Calculated properties

Q: What does r2SCAN+rVV10 give for trigonal CdSe2Zn [No. 156] (for T = 300 K)?
A: The third- to second-order force ratio F3/F2 in percent at classical thermal displacements is 23, the 100 × τ_4ph⁻¹/τ_total⁻¹ for heat-carrying modes is 22 and the percent of lattice heat conduction due to interband phonon tunneling is 1.

Q: What does r2SCAN+rVV10 give for rhombohedral In2S5Zn2 [No. 160]?
A: The maximum phonon frequency is 409 cm^-1 and the maximum longitudinal phonon frequency at the Gamma point is 409 cm^-1.

Task: estimate the DFT (r2SCAN) result for hexagonal CaZn5 [No. 191].
Answer: ħω_p,a 6.0 eV and plasma energy along the c axis 6.9 eV

Q: What does HSE06 + spin-orbit coupling give for positive charge carriers (holes) in trigonal CaNbO6Ta [No. 163]?
A: The absolute Seebeck coefficient S(T = 900 K) at doping level N = 1e+18 cm⁻³ is 868 uV/K, the absolute Seebeck coefficient S(T = 900 K) at doping level N = 1e+19 cm⁻³ is 669 uV/K, the absolute Seebeck coefficient S(T = 900 K) at doping level N = 1e+20 cm⁻³ is 471 uV/K and the absolute Seebeck coefficient S(T = 900 K) at doping level N = 1e+21 cm⁻³ is 273 uV/K.

Q: What does r2SCAN and HSE06 give for rhombohedral Cr3GaMg2S8 [No. 166]?
A: The static dielectric constant κ is 10.5.

Q: What does DFT (r2SCAN) give for Na4PbGe2S6 [C2] (at 300 K)?
A: The median heat-carrier MFP is 15 nm, the median group velocity of heat-carrying phonons is 2.0 km s⁻¹ and the κ-weighted median phonon relaxation time is 6.8 ps.

Q: What does DFT (r2SCAN) give for triclinic Mg2O7S2 [No. 2]?
A: The centroid of the Mg-projected phonon DOS is 307 cm^-1, the centroid of the S-projected phonon DOS is 601 cm^-1 and the centroid of the O-projected phonon DOS is 497 cm^-1.

Q: What does r2SCAN + spin-orbit coupling give for positive charge carriers (holes) in monoclinic aluminum orthoniobate [No. 13]?
A: The absolute Seebeck coefficient S(T = 600 K) at doping level N = 1e+18 cm⁻³ is 805 uV/K, the absolute Seebeck coefficient S(T = 600 K) at doping level N = 1e+19 cm⁻³ is 607 uV/K, the absolute Seebeck coefficient S(T = 600 K) at doping level N = 1e+20 cm⁻³ is 409 uV/K and the absolute Seebeck coefficient S(T = 600 K) at doping level N = 1e+21 cm⁻³ is 218 uV/K.

Q: What does r2SCAN + spin-orbit coupling give for free carriers (electrons) in orthorhombic lanthanum gallium oxide [No. 74]?
A: The absolute Seebeck coefficient S(T = 600 K) at doping level N = 1e+18 cm⁻³ is -478 uV/K, the absolute Seebeck coefficient S(T = 600 K) at doping level N = 1e+19 cm⁻³ is -283 uV/K and the absolute Seebeck coefficient S(T = 600 K) at doping level N = 1e+20 cm⁻³ is -113 uV/K.

Task: estimate the DFT (r2SCAN) result for orthorhombic BrO4Y3 [No. 63] (for T = 300 K).
Answer: median heat-carrier MFP 13 nm, median group velocity of heat-carrying phonons 2.5 km s⁻¹ and κ-weighted median phonon relaxation time 5.7 ps

Q: What does HSE06 + spin-orbit coupling give for free carriers (electrons) in monoclinic B2O9S2 [No. 5]?
A: The absolute Seebeck coefficient S(T = 900 K) at doping level N = 1e+18 cm⁻³ is -576 uV/K, the absolute Seebeck coefficient S(T = 900 K) at doping level N = 1e+19 cm⁻³ is -378 uV/K, the absolute Seebeck coefficient S(T = 900 K) at doping level N = 1e+20 cm⁻³ is -190 uV/K and the absolute Seebeck coefficient S(T = 900 K) at doping level N = 1e+21 cm⁻³ is -50 uV/K.

Q: What does r2SCAN + spin-orbit coupling give for rhombohedral silver bismuth sulphide [No. 166] (remark: The undoped crystal's own electrons and holes change the coefficient by 10 μV/K or more up to 10¹⁹ per cm³ at 600 K and up to 10²⁰ at 900 K, and the second set's often at heavier doping and lower temperature too. Those values hang on the gap, and on giving electrons and holes the same relaxation time. r2SCAN usually makes a gap too narrow. HSE06 gives these bands a gap of 0.67 eV)?
A: The undoped Seebeck coefficient at 300 K is 51 uV/K, the undoped Seebeck coefficient at 600 K is 116 uV/K and the undoped Seebeck coefficient at 900 K is 139 uV/K.